| Compound | Symmetry | System | Method | Remark | Result |
|---|---|---|---|---|---|
| atomistic model 2 of the all-amorphous SiO2-on-InGaZnO4 stack | - | O atom (bonded to 2 Si at 1.60 to 1.62 Å with an angle of 131°; 2.3 Å from the defect's centre; 3.8 Å into the amorphous SiO2 from the interface) at an O vacancy with added 2 F (charge 0; 5.3 Å into the amorphous SiO2 from the interface) in a stack | HSE06 ΔSCF | atoms' shifts narrowly missed their lab check; one small model of the interface | O 1s chemical shift relative to the same atom in the absence of the defect 0.35 eV |
| bare hexagonal La2O3(0001) | - | O atom (bonded to C, and to La of the surface; one of 3 alike) of intact adsorbed Mo(CO)6, coverage 0.83 per nm² | r2SCAN ΔSCF on r2SCAN+rVV10 geometries | its lab check passed, but had no case like this; the substrate's O line converged slowly; a bond of the surface opens; a little less sure, as it converged slowly | O 1s binding energy shift relative to the substrate peak 4.46 eV; relaxation contribution to the O 1s chemical shift with respect to the substrate peak 0.87 eV |
| amorphous Ga-Zn-O with Ga:Zn = 2:1 | - | O atom (neighbours Ga at 1.93 Å (which has 5 O), Zn at 1.97 Å (4 O), Ga at 1.98 Å (4 O), Zn at 2.08 Å (4 O); 2.44 Å from the defect) at interstitial H (charge -1; as H on metal; nearest metals Zn at 1.7 Å, Ga at 1.7 Å, Ga at 2.8 Å, Ga at 3.0 Å and Ga at 3.4 Å) | HSE06 ΔSCF on r2SCAN geometries | not checked against measurements; a learned potential made the glass; usually not the lowest form at this charge; without the cell's charged background, about 0.2 eV higher per unit of positive charge | XPS chemical shift ΔEb of the O 1s level relative to its mean in the defect-free film -0.15 eV |
| fluorine-terminated m-HfO2(001) with a bridging F density of 7.6 nm⁻² | - | O atom (bonded to C, and to Hf of the surface; accepting an H bond from O) of intact adsorbed acetylacetone (enol), coverage 0.95 per nm² | r2SCAN ΔSCF on r2SCAN+rVV10 geometries | not checked against measurements; one of several forms of this termination; the surface is metastable, as it has a lower form | O 1s core-electron binding energy (CEBE) shift referenced to O attached to C in an isolated Hacac molecule 1.10 eV; initial-state part of the O 1s shift (relative to O bonded to C in gaseous Hacac) 2.29 eV; screening (final-state) part of the O 1s binding-energy shift vs. O bonded to C in gas-phase acetylacetone -1.19 eV |
| amorphous In-Zn-O with In:Zn = 1:3 | - | hydroxyl's O at an O vacancy holding two H (charge +2) | LAK ΔSCF on r2SCAN geometries | a learned potential made the glass; without the cell's charged background, about 0.2 eV higher per unit of positive charge | O 1s BE shift vs. the defect-free film's O mean (average of 7 sites) 1.87 eV; lowest O 1s core-level shift among 7 sites, relative to the mean O 1s binding energy of the defect-free film 1.45 eV; O 1s core-level shift (CLS) from the mean O 1s BE of the defect-free film, maximum across 7 sites 2.25 eV |
| nitrided SiO2 film on a 4H-SiC(11-20) substrate | - | O atom (bonded to 1 H at 0.97 Å and 2 Si at 1.74 to 1.75 Å; bonded to the added H; 3.3 Å into the amorphous SiO2 from the interface) at interstitial H (charge +1; 3.1 Å into the amorphous SiO2 from the interface) in a stack | HSE06 ΔSCF | atoms' shifts narrowly missed their lab check; one small model of the interface | O 1s chemical shift relative to the same atom in the absence of the defect 4.28 eV |
| amorphous In-Ga-O with In:Ga = 1:2 | - | O atom (neighbours Ga at 1.82 Å (which has 5 O), Ga at 1.85 Å (4 O), In at 2.09 Å (6 O); 3.66 Å from the defect) at interstitial H (charge -1; as H on metal; nearest metals Ga at 1.5 Å, Ga at 1.9 Å, Ga at 2.8 Å, In at 3.0 Å and Ga at 3.1 Å) | HSE06 ΔSCF on r2SCAN geometries | not checked against measurements; a learned potential made the glass; usually not the lowest form at this charge; without the cell's charged background, about 0.2 eV higher per unit of positive charge | XPS chemical shift ΔEb of the O 1s level relative to its mean in the defect-free film -0.24 eV |
| amorphous In-Ga-Zn-O (In:Ga:Zn = 3:1:1) | - | O atom (neighbours Zn at 2.09 Å (which has 4 O), In at 2.19 Å (5 O), In at 2.25 Å (5 O), In at 2.31 Å (4 O); 2.42 Å from the defect) at an O vacancy holding one H (charge -1; as H on metal; the missing O was bonded to 2 In and 2 Zn; nearest metals Zn at 1.8 Å, Zn at 1.9 Å, In at 2.1 Å, In at 2.6 Å and Zn at 3.7 Å) | HSE06 ΔSCF on r2SCAN geometries | not checked against measurements; a learned potential made the glass; it may ionize in a larger cell; metals trap two of the electrons, and in HSE06 such forms are almost never as stable as charge +1; without the cell's charged background, about 0.2 eV higher per unit of positive charge | XPS chemical shift ΔEb of the O 1s level relative to its mean in the defect-free film -0.46 eV |
| amorphous Al2O3/amorphous InGaZn4O7 heterostructure | - | O atom (bonded to 3 Zn at 2.00 to 2.07 Å and 1 In at 2.17 Å; 6.0 Å from the defect's centre; 6.9 Å into the amorphous InGaZn4O7 from the interface) at N on O's site with added H (charge +3; spin moment 1 μB; 5.8 Å into the amorphous InGaZn4O7 from the interface) in a stack | PBEsol ΔSCF on HSE06 geometries | atoms' shifts narrowly missed their lab check; one small model of the interface; the mean of any spin-split line; includes a wider rearrangement of the stack; atoms move off their sites | O 1s BE shift (reference: mean peak position inside the amorphous InGaZn4O7, defect absent) -0.01 eV |
| amorphous In-Ga-Zn-O (In:Ga:Zn = 2:1:2) | - | O atom (neighbours Ga at 1.90 Å (which has 4 O), Zn at 2.07 Å (5 O), In at 2.08 Å (4 O), Zn at 2.08 Å (3 O); 2.57 Å from the defect) at interstitial H (charge -1; as H on metal; nearest metals Zn at 1.6 Å, In at 2.1 Å, In at 2.6 Å, In at 3.0 Å and In at 3.4 Å) | LAK ΔSCF on r2SCAN geometries | not checked against measurements; a learned potential made the glass; usually not the lowest form at this charge; without the cell's charged background, about 0.2 eV higher per unit of positive charge | XPS chemical shift ΔEb of the O 1s level relative to its mean in the defect-free film -0.04 eV |
| OH-terminated anatase TiO2(001) (4.7 terminal OH nm⁻²) | - | O atom (bonded to P, and to Ti of the surface) of intact adsorbed BuPO3H2, coverage 0.78 per nm² | r2SCAN ΔSCF on r2SCAN+rVV10 geometries | not checked against measurements; the real surface's full reconstruction is left out | core-level O 1s binding-energy shift (relative to O bonded to P in gaseous BuPO3H2) 0.30 eV; initial-state part of the O 1s shift (relative to O bonded to P in gaseous BuPO3H2) 2.06 eV; final-state (screening) part of the O 1s shift (relative to O bonded to P in gaseous BuPO3H2) -1.76 eV |
| amorphous In-Ga-Zn-O (In:Ga:Zn = 10:1:1) | - | O atom (neighbours Zn at 2.05 Å (which has 4 O), In at 2.21 Å (5 O), In at 2.22 Å (5 O), In at 2.27 Å (5 O); 1.64 Å from the defect) at an O vacancy (charge +2; the missing O was bonded to 2 In and 1 Zn; nearest metals Zn at 1.9 Å, In at 2.2 Å, In at 2.3 Å, In at 3.2 Å and In at 3.5 Å) | r2SCAN ΔSCF | not checked against measurements; a learned potential made the glass; without the cell's charged background, about 0.2 eV higher per unit of positive charge | XPS chemical shift ΔEb of the O 1s level relative to its mean in the defect-free film 0.59 eV |
| GeO2/Ge(001) system with nitrogen incorporation | - | O atom (bonded to 1 P at 1.60 Å and 1 Ge at 1.75 Å with an angle of 141°; bonded to the added P; 3.5 Å into the amorphous GeO2 from the interface) at a Ge dangling bond (backed by three O) with P in place of the Ge (charge 0; 5.1 Å into the amorphous GeO2 from the interface) in a stack | r2SCAN ΔSCF on HSE06 geometries | atoms' shifts narrowly missed their lab check; one small model of the interface | O 1s chemical shift relative to the same atom in the absence of the defect 0.43 eV |
| amorphous In-Zn-O with In:Zn = 5:1 | - | O atom (of a hydroxyl; neighbours In at 2.26 Å (which has 5 O), In at 2.26 Å (6 O), In at 2.30 Å (5 O); H at 1.020 Å; 1.02 Å from the defect) at interstitial H (charge +1; as a hydroxyl; nearest metals In at 2.6 Å, In at 2.6 Å, In at 2.6 Å, In at 2.8 Å and Zn at 2.8 Å) | HSE06 ΔSCF on r2SCAN geometries | a learned potential made the glass; includes a lasting rearrangement of the glass; without the cell's charged background, about 0.2 eV higher per unit of positive charge | XPS chemical shift ΔEb of the O 1s level relative to its mean in the defect-free film 1.00 eV |
| 4H-silicon carbide | P6_3mc, hexagonal | complex formed by an oxygen interstitial and beryllium incorporated on the silicon sublattice, 4H polytype, charge 0, on the Si site with 4 C at 1.89 to 1.90 Å, atom: O with 1 Be at 1.50 Å and 2 C at 1.58 Å, part of the defect | r2SCAN ΔSCF | such values missed their lab check | O 1s core-level binding energy shift relative to substitutional O on the C site in charge state +2 -1.70 eV; initial-state contribution to the O 1s core-level shift relative to substitutional O on the C site in charge state +2 -2.04 eV; final-state component of the O 1s CLS (vs. O_C with q = +2) 0.34 eV |
| α-aluminium oxide | R-3c, rhombohedral | complex formed by hafnium incorporated on the aluminum sublattice and carbon incorporated on the aluminum sublattice, charge +2, atom: O with 1 C at 1.30 Å and 1 Al at 2.01 Å, 1.3 Å from the defect | r2SCAN ΔSCF | such values missed their lab check | O 1s core-electron binding energy shift (ΔCEBE) relative to the pristine lattice 3.15 eV; initial-state contribution to the O 1s core-level shift relative to the perfect crystal 3.25 eV; final-state contribution to the O 1s core-level shift relative to the perfect crystal -0.10 eV |
| amorphous In-Zn-O with In:Zn = 1:5 | - | O atom (neighbours Zn at 1.90 Å (which has 4 O), Zn at 1.93 Å (4 O), Zn at 1.97 Å (3 O), In at 2.22 Å (6 O); 3.11 Å from the defect) at interstitial H (charge -1; as H on metal; nearest metals Zn at 1.6 Å, In at 1.9 Å, Zn at 2.2 Å, Zn at 3.1 Å and In at 3.2 Å) | LAK ΔSCF on r2SCAN geometries | not checked against measurements; a learned potential made the glass; usually not the lowest form at this charge; includes a lasting rearrangement of the glass; without the cell's charged background, about 0.2 eV higher per unit of positive charge | XPS chemical shift ΔEb of the O 1s level relative to its mean in the defect-free film 0.24 eV |
| amorphous In-Ga-O with In:Ga = 1:5 | - | O atom (of a hydroxyl; neighbours Ga at 1.91 Å (which has 4 O), Ga at 1.95 Å (5 O); H at 0.992 Å; 0.99 Å from the defect) at interstitial H (charge +1; as a hydroxyl; nearest metals Ga at 2.3 Å, Ga at 2.5 Å, Ga at 2.6 Å, Ga at 2.7 Å and Ga at 2.9 Å) | HSE06 ΔSCF on r2SCAN geometries | a learned potential made the glass; without the cell's charged background, about 0.2 eV higher per unit of positive charge | XPS chemical shift ΔEb of the O 1s level relative to its mean in the defect-free film 1.60 eV |
| monoclinic zirconium oxide | P2_1/c, monoclinic | complex formed by a missing zirconium atom and niobium incorporated on the zirconium sublattice, charge -3, atom: O with 2 Zr at 1.93 to 2.02 Å, 2.1 Å from the defect | HSE06 ΔSCF on r2SCAN geometries | such values missed their lab check | ΔEB(O 1s) relative to the same site in the perfect lattice -1.42 eV; O 1s core-level binding energy shift relative to the average over O sites in the perfect crystal -1.67 eV |
| beta-gallia | - | complex formed by a hydrogen interstitial and lithium incorporated on the gallium sublattice, charge -1, on the Ga site with 4 O at 1.84 to 1.87 Å, atom: O with 2 Ga at 1.78 to 1.84 Å and 1 Li at 1.82 Å, 1.8 Å from the defect | HSE06 ΔSCF on r2SCAN geometries | such values missed their lab check | ΔEB(O 1s) relative to the same site in the perfect lattice -1.72 eV; O 1s core-level binding energy shift relative to the average over O sites in the perfect crystal -1.59 eV |
| surface-hydroxylated bixbyite-structured In2O3(111) bearing 3.4 bridge-bonded OH per nm² | - | O atom (in CHO2; bonded to C, and to In of the surface; accepting an H bond from O; one of 2 alike) of reacted HCOOH (split into CHO2 (on In) and H (on O)), coverage 0.56 per nm² | r2SCAN ΔSCF on r2SCAN+rVV10 geometries | not checked against measurements; other products may be lower | EB(O 1s) − EB(O 1s, O bonded to C in HCOOH gas) -2.30 eV; initial-state term of ΔEB(O 1s) relative to O attached to C in HCOOH gas -0.24 eV; final-state relaxation contribution to the O 1s chemical shift from oxygen bonded to carbon in the free HCOOH molecule -2.06 eV |
| amorphous Ga-Zn-O with Ga:Zn = 1:5 | - | O atom (neighbours Ga at 1.82 Å (which has 3 O), Ga at 1.88 Å (4 O), Zn at 2.05 Å (4 O); 2.54 Å from the defect) at an O vacancy holding one H (charge +1; as H on metal; the missing O was bonded to 1 Ga and 3 Zn; nearest metals Ga at 1.8 Å, Zn at 2.1 Å, Zn at 2.6 Å, Zn at 2.8 Å and Ga at 3.2 Å) | LAK ΔSCF on r2SCAN geometries | not checked against measurements; a learned potential made the glass; without the cell's charged background, about 0.2 eV higher per unit of positive charge | XPS chemical shift ΔEb of the O 1s level relative to its mean in the defect-free film 0.62 eV |
| ceria (cerium(IV) oxide) | - | complex formed by a missing oxygen atom and scandium incorporated on the cerium sublattice, charge +1, atom: O with 4 Ce at 2.32 to 2.38 Å, 4.5 Å from the defect | HSE06 ΔSCF on r2SCAN geometries | such values missed their lab check | O 1s core-electron binding energy shift (ΔCEBE) relative to the pristine lattice 0.22 eV |
| hydroxylated wurtzite ZnO(0001), with 5.6 bridging OH per nm² | - | O atom (in HO2; bonded to O, and to 2 Zn of the surface) of the adsorbed product of the step OH* + H2O2 → OOH* + H2O, coverage 0.92 per nm² | r2SCAN ΔSCF on r2SCAN+rVV10 geometries | not checked against measurements; the slab has an unscreened polarization field; the product may have lower forms; less sure, as electrons probably drifted into a level that the hole pulls down | ΔEB(O 1s) relative to gas-phase H2O2 (O bonded to H and O) -6.17 eV; final-state contribution to the O 1s core-level shift vs. gas-phase H2O2 O bonded to H and O -3.28 eV |